DFT results

r2SCAN meta-GGA gives ZnO (space group P6_3mc) doped with 5.9×10²⁰ cm⁻³ of Al replacing 1.39% of the Zn atoms (neutral dopants in a periodic supercell, lattice constants fixed at the undoped r2SCAN values, 3m site symmetry) (remark: not checked against measurements) an average Al nearest-neighbor distance of 1.789 angstrom, a shortest nearest-neighbour bond length at the aluminum atom of 1.788 angstrom, a longest Al nearest-neighbor bond length of 1.791 angstrom, a displacement Δr of Al relative to the host lattice site of 0.00 angstrom and a mean radius R1 of the replaced atom's first coordination shell in the dopant-free host of 1.973 angstrom. r2SCAN meta-GGA predicts that heavily aluminum-doped germanium (Fd-3m, 3.12% of sites substituted, 1.4×10²¹ cm⁻³) (neutral dopants in a periodic supercell, lattice constants fixed at the undoped r2SCAN values, -43m site symmetry) (remark: not checked against measurements) has an average Al nearest-neighbor distance of 2.457 angstrom, a displacement Δr of Al relative to the host lattice site of 0.00 angstrom and a mean radius R1 of the replaced atom's first coordination shell in the dopant-free host of 2.458 angstrom. r2SCAN meta-GGA gives Al-doped SiGe (F-43m, 8.7×10²⁰ cm⁻³, 3.7% of Si sites substituted) (ordered alloy host, periodically repeated neutral impurities of -43m point symmetry, r2SCAN lattice of the dopant-free host) (remark: not checked against measurements) an average Al nearest-neighbor distance of 2.434 angstrom, a displacement Δr of Al relative to the host lattice site of 0.00 angstrom and a mean radius R1 of the replaced atom's first coordination shell in the dopant-free host of 2.402 angstrom.